First-principles data

Compound & Symmetry & System & Functional & Electron effective mass [m_e] \\
\hline
trigonal manganese(II) fluorosulfate (MnS₂O₆F₂) & P3̄, No. 147 & - & LDA+U+SOC & 0.61 \\
monoclinic TaNaOCl₄ & C2/m, No. 12 & - & optB88-vdW & 1.11 \\
tetragonal KHI₂ & I4/mcm, No. 140 & - & r2SCAN-L & 0.82 \\
SbAt3 & R-3 & sheet, 2 layers & HSE06+D3(BJ) & 0.23 \\
CdZn4Te5 & I-4 & - & r²SCAN & 0.11 \\
Sc4Li3AgSe8 & I-4 & - & GGA-PBEsol & 0.63 \\
orthorhombic AlIn₄P₄Sb & Imm2, No. 44 & - & r²SCAN & 0.09 \\
orthorhombic Li₂KSb & Pmmn, No. 59 & - & HSE & 0.27 \\
orthorhombic AgCuLu₂Ba₂S₆ & Amm2, No. 38 & - & PBEsol+U & 0.57 \\
orthorhombic HfSi₂C₃ & Imm2, No. 44 & - & r2SCAN+D3(BJ) & 0.32 \\
Mg2AlGa3O8 & R-3m & - & GGA-PBEsol & 0.30 \\
monoclinic Ga₃InSe₄ & Cm, No. 8 & - & r2SCAN+D3(BJ) & 0.14 \\